Calculated properties

compound, system, functional, ⁶⁹Ga quadrupole coupling constant [MHz], local spin population from Voronoi analysis [electrons]
α-GaN, "Mg–Fe defect pair (Mg_Ga–Fe_Ga), charge -1, spin 5/2, about Cs symmetry, nucleus: Ga with 4 N at 1.94 to 1.95 Å, 3.19 Å from the atom with the most spin, mean of 2 alike", r²SCAN on HSE06 geometries, 1.69, 0.009